First-principles data

Compound; Symmetry; Method; Result
strontium gallium selenide (SrGa2Se4); No. 97; r2SCAN+rVV10; average electron effective mass 0.34 m₀
thallium cadmium tin telluride (Tl2CdSnTe4); No. 121; r2SCAN+rVV10; "conduction-band effective mass parallel to the ab plane 0.24 m₀; electron effective mass along the c axis 0.18 m₀"
Na2AuSb; Cmcm; r2SCAN+rVV10; "hole effective mass along the c axis 0.14 m₀; a-axis hole effective mass 0.95 m₀; m*h,b 1.2 m₀"
C8H7KO2Se; No. 14; r2SCAN+rVV10; "convex hull distance ΔE_hull 214 meV per atom; cohesive energy 4.89 eV per atom; density 1.94 g cm⁻³"